Task: estimate the AM05 result for Ti6Ru2Zn3Cd (I4mm).
Answer: DOS within ~0.4 eV of E_F 0.703 states/eV per atom

Q: What does DFT-PBEsol give for GdCo3Pt2 (P6/mmm, No. 191)?
A: The DOS within ~0.4 eV of E_F is 1.259 states/eV per atom, the degree of spin polarisation around E_F is -61.22 %, the frequency of the highest optical mode at Γ in the computed cell is 256.9 cm⁻¹ and the maximum local spin moment is 6.836 μB.

Task: estimate the rev-vdW-DF2 result for Nb5MoCN5 (P3m1, No. 156).
Answer: DOS within ~0.4 eV of E_F 0.260 states/eV per atom

Q: What does r²SCAN+rVV10 give for Pd3In (Immm, No. 71)?
A: The DOS within ~0.4 eV of E_F is 0.469 states/eV per atom.